DFT (PBEsol) gives MgTiPt4Ga2 [Amm2] a ΔH_f of -0.8 eV atom⁻¹.
PET-OMat-S (machine-learned potential) gives AgCo2Si4 [R-3m] a ΔH_f of -0.3 eV atom⁻¹.
MACE-MPA-0 (machine-learned potential) gives PdRhMo6 [Pm-3] a ΔH_f of 0.0 eV atom⁻¹.
SevenNet-0 (machine-learned potential) gives TaNi7 [Fm-3m] a ΔH_f of -0.2 eV atom⁻¹.
SG4 predicts that SnPb5Se6 [P-3m1] has a ΔH_f of -0.5 eV atom⁻¹.
DFT (r2SCAN) predicts that Ga2Ag3 [C2/m] has a ΔH_f of 0.1 eV atom⁻¹.
DFT (PBEsol) gives CuLi5O2Te [P4/mmm] a ΔH_f of -1.3 eV atom⁻¹.
SevenNet-l3i5 (machine-learned potential) gives Sc3Co2Ag3 [P-62m] a ΔH_f of -0.3 eV atom⁻¹.